Calculated properties

crystal, system, functional, remark, result
gaseous Rh(SiH3)2(acac), acac: acetylacetonate, ωB97X-D3(BJ), "a species has a lower, rearranged form", dipole moment 2.16 D
gaseous Ga2(C2H7N2)2(Me)4 (C2H7N2 has SMILES CN(C)[NH-]), "from the crystal with space group P-1, 1 formula unit per primitive cell", rev-vdW-DF2, -, dipole moment 0.00 D; lowest harmonic wavenumber 16 cm-1; mean Ga-C bond length 1.975 Å; mean Ga-N bond length 2.050 Å
gaseous Al2I6, "from the crystal with space group P21/c, 2 formula units per primitive cell", rev-vdW-DF2, -, dipole moment 0.65 D; lowest harmonic wavenumber 8 cm-1; mean Al-I bond length 2.584 Å
gaseous ScBr3, -, PBE0-D3(BJ), -, dipole moment 0.02 D; HOMO energy -8.53 eV; calculated HOMO-LUMO gap 5.31 eV; zero-point energy 7.0 kJ/mol; standard entropy at 298 K 358 J/(mol K); harmonic wavenumber of the strongest infrared band 387 cm-1
gaseous TiCpMe2, name: (cyclopentadienyl)dimethyltitanium, ωB97M-V without VV10//ωB97X-D3(BJ), -, dipole moment 1.19 D
gaseous MnBr(CO)3, name: bromotricarbonylmanganese, ωB97M-V without VV10//ωB97X-D3(BJ), -, dipole moment 1.73 D
gaseous SiCl3(NMe2), -, PBE0-D3(BJ), -, dipole moment 2.54 D; HOMO energy -7.22 eV; calculated HOMO-LUMO gap 6.89 eV; zero-point energy 233.0 kJ/mol; standard entropy at 298 K 413 J/(mol K); harmonic wavenumber of the strongest infrared band 584 cm-1
gaseous CuCl2, name: copper dichloride, ωB97M-V without VV10//ωB97X-D3(BJ), -, dipole moment 0.01 D
gaseous SbF2, -, PBE0-D3(BJ), -, dipole moment 3.12 D; HOMO energy -6.34 eV; calculated HOMO-LUMO gap 3.28 eV; zero-point energy 8.8 kJ/mol; standard entropy at 298 K 287 J/(mol K); harmonic wavenumber of the strongest infrared band 620 cm-1
gaseous Cu(dmap), dmap: 1-dimethylamino-2-propoxo, PBE0-D3(BJ), -, dipole moment 5.19 D; HOMO energy -5.18 eV; calculated HOMO-LUMO gap 3.74 eV; zero-point energy 450.3 kJ/mol; standard entropy at 298 K 407 J/(mol K); harmonic wavenumber of the strongest infrared band 2998 cm-1
gaseous Sb(NH2), name: amidoantimony, ωB97M-V without VV10//ωB97X-D3(BJ), a ground state's spin is unsure, dipole moment 1.01 D
gaseous Al(CH3CH)(C2H5)2, -, ωB97X-D3(BJ), -, dipole moment 0.62 D